Simulation summary

| compound | system | functional | result |
|---|---|---|---|
| transition state for F diffusion into W(100) | 1.2 F atoms/nm², between its most stable site on the surface and that up to 2.15 Å deep | rev-vdW-DF2 | height of F above the clean surface's top atoms -2.36 Å; distance from F to the nearest W 2.07 Å; Bader charge of F -0.82 e |
| transition-state structure for F diffusing into TaSi₂(101̄2) (Si termination) | the most weakly bound atom of an adsorbed layer of 4.9 F atoms/nm² (5 per cell), with the others left on the surface, between its most stable site on the surface and that up to 2.15 Å deep | rev-vdW-DF2 | height of F above the clean surface's top atoms -1.45 Å; distance from F to the nearest Si 1.72 Å; distance from F to the nearest Ta 2.14 Å; distance from F to the nearest other F of the layer 4.09 Å; Bader charge of F -0.94 e |